First-principles data

r²SCAN-D4//ωB97X-D3(BJ) predicts that gaseous Rh(NH2)2F4 (remark: the doublet is spin-contaminated, so the true gap may be twice this) has an E(S = 1/2) − E(S = 3/2) of 42.5 kJ mol⁻¹.